Simulation summary

Crystal & Symmetry & Method & Mean atomic volume [Å^3/atom] \\
\hline
ZrRhPdCu & F-43m & r²SCAN & 15.3 \\